Simulation summary

AlMe3 adsorbed on TiN(111), with a full layer of O in the places of the next N, coverage 1.08 per nm², intact | rev-vdW-DF2 (remark: an idealized termination; at best metastable, as a reacted form is lower in r2SCAN+rVV10; a bond of the surface opens) | shortest adsorbate–surface C–Ti distance 2.15 Å